Computed values

According to r²SCAN, rhombohedral potassium bromate (KBrO3) [R3m] has a formation enthalpy of -0.67 eV per atom. Measurements on it find a formation enthalpy of -0.742 eV/atom (trigonal). According to r²SCAN, FeNi5 [C2/m] has a bulk modulus B0 of 211 GPa. According to r²SCAN+rVV10, rhombohedral BrGeLaZn [R-3m] has an occupation n_4s per Ge atom of 1.5, a mean energy of the filled germanium 4s states measured from the valence band edge of -8.09 eV, an occupation n_4p per Ge atom of 3.6, a mean energy of the filled germanium 4p states measured from the valence band edge of -1.87 eV, an occupation n_4p per Br atom of 5.3 and a mean energy of the filled bromine 4p states measured from the valence band edge of -4.23 eV. At the r²SCAN level, LaMg2AuIn [I4mm] shows a Mg NQCC (absolute value) of 3.03 MHz, a position of the highest-frequency peak in the magnesium NQR spectrum of 0.844 MHz, a principal EFG component Vzz at the In site of 1.60 ×10²¹ V/m², a ηQ(In) of 0.00, an In NQCC (absolute value) of 29.9 MHz and a position of the highest-frequency peak in the indium NQR spectrum of 4.99 MHz. At the r²SCAN level, tetragonal Y-Mg-Sn compound Y2MgSn [P4/mmm] shows a logarithmic derivative of the magnetic moment with respect to volume of 1.13 and an inverse volume compressibility of 54.8 GPa. At the r²SCAN level, BaAuGa2Ge [P4mm] shows a maximum ρλ over the transport axes of 41.1 ×10⁻¹⁶ Ω m². According to r²SCAN, Ag2Ga7 [P-31m] has a theoretical density of 7.45 g cm⁻³. According to r²SCAN, trigonal Rh-Zn-Ga compound Rh3Zn2Ga [P-3m1] has a L* value of 76, a CIELAB a* of -1, a b* coordinate in CIELAB colour space of -1 and a chroma C* of 2. At the r²SCAN+rVV10 level, Ba6Pd2Ge [Fmmm] shows an occupation n_5p per Ba atom of 6.0, an EF-referenced center of mass of the occupied Ba 5p partial DOS of -14.25 eV, an occupation n_4d per Pd atom of 9.7, an EF-referenced center of mass of the occupied Pd 4d partial DOS of -2.61 eV, an occupation n_4s per Ge atom of 1.8 and an EF-referenced center of mass of the occupied Ge 4s partial DOS of -7.49 eV. At the r²SCAN level, monoclinic LaYFe2Si4 (lanthanum yttrium iron silicide) [Pm] shows an electronic DOS at the Fermi energy of 0.39 per eV per atom. At the r²SCAN+U+rVV10 level, triclinic K2TlTiBr6 (potassium thallium titanium bromide) [P-1] shows a depth of the opposite-spin VBM below the overall VBM of 0.68 eV and an absolute difference between majority- and minority-spin CBM energies of 0.66 eV. At the r²SCAN+rVV10 level, hexagonal CsGdSeTe [P63mc] shows an in-plane electron effective mass m*ab of 0.55 m_0 and a c-axis electron effective mass of 0.65 m_0. According to r²SCAN shifted to the HSE06 gap, monoclinic Rb3Ba2RuO6 (rubidium barium ruthenium oxide) [C2/m] has a refractive index at 589 nm for light polarized nearly perpendicular to the ab plane of 2.06, a refractive index n at 9° from [100] (λ = 589 nm) of 2.13 and a real part of the refractive index for E ∥ b at 589 nm of 2.14. At the r²SCAN level, tetragonal Hf-Mn-Zn compound Hf2MnZn [P4/mmm] shows a principal EFG component Vzz at the Hf site of 10.8 ×10²¹ V/m², a ηQ(Hf) of 0.54, a Hf NQCC (absolute value) of 878 MHz, a position of the highest-frequency peak in the hafnium NQR spectrum of 182 MHz, a principal EFG component Vzz at the Mn site of 2.57 ×10²¹ V/m² and a ηQ(Mn) of 0.00. At the r²SCAN level, hexagonal Sr-Cu-Zn compound SrCuZn [P-6m2] shows a principal EFG component Vzz at the Sr site of -3.48 ×10²¹ V/m², a ηQ(Sr) of 0.00, a Sr NQCC (absolute value) of 25.7 MHz, a position of the highest-frequency peak in the strontium NQR spectrum of 4.28 MHz, a principal EFG component Vzz at the Cu site of 3.74 ×10²¹ V/m² and a ηQ(Cu) of 0.00. According to r²SCAN, CaY3Ru2 [P4/mmm] has a principal EFG component Vzz at the Ca site of -1.30 ×10²¹ V/m², a ηQ(Ca) of 0.00, a Ca NQCC (absolute value) of 1.28 MHz, a position of the highest-frequency peak in the calcium NQR spectrum of 0.274 MHz, a principal EFG component Vzz at the Ru site of 2.66 ×10²¹ V/m² and a ηQ(Ru) of 0.00.